PbSnSe2 (P4/nmm), (001) surface, 12.1 Å film by DFT (LDA) → electron affinity 3.76 eV
WRhPt (Imm2) by DFT-PBEsol (remark: without LO-TO splitting) → highest zone-center phonon 216 cm-1
Au₃Sb₂ (0001) (P-3m1, no. 164), film thickness 8.2 Å by DFT-HSE06 (remark: doubtful) → work function 4.11 eV
La₄SnSe₃ (1 0 0) (I4/mmm, no. 139), film thickness 15.4 Å by HISS → work function 2.72 eV